Computed values

With WC, we obtain for a film with its surfaces parallel to the (11-20) planes of CuCo$_3$ (~7 Å slab cut parallel to {110} of the cubic parent structure, with Pt occupying the outermost Cu sites) an average DOS within approximately ±0.2 eV of the Fermi level of 1.032 states/eV per atom, a spin polarization ratio near the Fermi energy of -71.73 % and a maximum local spin moment of 1.873 μB. Calculations on the (010) surface of Nb2WTiO8 (space group Cmmm) (10.3 Å film) with r2SCAN+rVV10 yield an average DOS within approximately ±0.2 eV of the Fermi level of 0.506 states/eV per atom. Calculations on Pd$_5$Hf$_3$ (space group P4/mmm) with DFT (r2SCAN) yield an average DOS within approximately ±0.2 eV of the Fermi level of 0.468 states/eV per atom. With optPBE-vdW, we obtain for Al$_2$Ni$_2$Y (space group I4/mmm) an average DOS within approximately ±0.2 eV of the Fermi level of 0.830 states/eV per atom. With DFT (r2SCAN), we obtain for a (11-20)-oriented AlNbZrC surface (space group P-6m2) (6.3 Å thick) an average DOS within approximately ±0.2 eV of the Fermi level of 0.586 states/eV per atom. Calculations on a (10-10)-oriented Bi$_2$SnZr$_6$ surface (space group P-62m) (6.7 Å thick) with DFT (r2SCAN) yield an average DOS within approximately ±0.2 eV of the Fermi level of 1.210 states/eV per atom. Calculations on a (111)-oriented Ni$_8$N surface (space group Fm-3m) (4.1 Å thick) with DFT (r2SCAN) yield an average DOS within approximately ±0.2 eV of the Fermi level of 1.164 states/eV per atom. With DFT (PBEsol), we obtain for the (101) surface of NiFe (space group I41/amd) (12.5 Å film) an average DOS within approximately ±0.2 eV of the Fermi level of 1.113 states/eV per atom, a spin polarization ratio near the Fermi energy of -69.79 % and a maximum local spin moment of 2.824 μB. With DFT (PBEsol), we obtain for a (100)-oriented IrTi$_2$Ge$_2$ surface (space group P4/mnc) (6.4 Å thick) an average DOS within approximately ±0.2 eV of the Fermi level of 0.687 states/eV per atom. Calculations on V$_2$CS (space group R-3m) with DFT (PBEsol) yield an average DOS within approximately ±0.2 eV of the Fermi level of 0.591 states/eV per atom, a Fermi-surface average of v$_F$ of 3.128 10⁵ m/s, a Hill shear modulus of 124.0 GPa, an E$_{Hill}$ of 312.1 GPa, an elastic constant C$_{11}$ of 377.6 GPa and an elastic constant C$_{12}$ of 89.39 GPa. With DFT (PBEsol), we obtain for the (101) surface of MgPd5Ag4 (space group P4/mmm) (6.2 Å film) an average DOS within approximately ±0.2 eV of the Fermi level of 0.501 states/eV per atom. Calculations on a film with its surfaces parallel to the (0001) planes of Co$_3$Fe$_2$ (~10 Å slab cut parallel to {111} of the cubic parent structure, with Ni occupying the outermost Fe sites) with DFT (LDA) yield an average DOS within approximately ±0.2 eV of the Fermi level of 1.247 states/eV per atom, a spin polarization ratio near the Fermi energy of -71.62 % and a maximum local spin moment of 1.590 μB. With WC, we obtain for a (010)-oriented Pt$_2$MoGe$_3$ surface (space group Pmc2$_1$) (9.3 Å thick) an average DOS within approximately ±0.2 eV of the Fermi level of 0.605 states/eV per atom. Calculations on a (100)-oriented Ni$_8$Co$_4$Fe surface (space group C2/m) (11.6 Å thick) with HISS (remark: doubtful: the cells may be in different spin or electronic states, so their differences needn't come from the stated change) yield an average DOS within approximately ±0.2 eV of the Fermi level of 0.158 states/eV per atom, a spin polarization ratio near the Fermi energy of 32.10 % and a maximum local spin moment of 3.240 μB. Calculations on a (10-10)-oriented Zr$_6$GeSb$_2$ surface (space group P-62m) (6.5 Å thick) with r2SCAN+SOC yield an average DOS within approximately ±0.2 eV of the Fermi level of 0.966 states/eV per atom. With DFT (r2SCAN), we obtain for La2Fe3 (space group P-3m1) an average DOS within approximately ±0.2 eV of the Fermi level of 0.849 states/eV per atom, a spin polarization ratio near the Fermi energy of -26.42 % and a maximum local spin moment of 2.195 μB. Calculations on the (100) surface of Ca2In3 (space group Fdd2) (5.4 Å film) with DFT (r2SCAN) yield an average DOS within approximately ±0.2 eV of the Fermi level of 0.559 states/eV per atom. With DFT (LDA), we obtain for a (110)-oriented MoNb surface (space group Pm-3m) (6.8 Å thick) an average DOS within approximately ±0.2 eV of the Fermi level of 1.185 states/eV per atom. Calculations on a film with its surfaces parallel to the (110) planes of AuMgBa$_2$ (~8 Å thick, indexed on the ordered crystal's axes, outermost Au replaced by Ni) with HSE03 yield an average DOS within approximately ±0.2 eV of the Fermi level of 0.959 states/eV per atom. With hybrid DFT (HSE06), we obtain for a (100)-oriented AlZnNi$_4$ surface (space group C2/m) (7.6 Å thick) an average DOS within approximately ±0.2 eV of the Fermi level of 0.612 states/eV per atom. With hybrid DFT (HSE06), we obtain for the (11-20) surface of LaPtAs (space group P-6m2) (10.8 Å film) an average DOS within approximately ±0.2 eV of the Fermi level of 0.195 states/eV per atom. With HISS, we obtain for a film with its surfaces parallel to the (0001) planes of Au$_3$Sb$_2$ (~8 Å thick) an average DOS within approximately ±0.2 eV of the Fermi level of 0.387 states/eV per atom. Calculations on a two-dimensional structure of 1T-NbTe$_2$ (space group P-3m1) (2-layer) with MVS yield an average DOS within approximately ±0.2 eV of the Fermi level of 0.604 states/eV per atom. Calculations on the (100) surface of Gd2Au2Sn (space group P4/mbm) (3.9 Å film) with WC (remark: doubtful) yield an average DOS within approximately ±0.2 eV of the Fermi level of 1.240 states/eV per atom.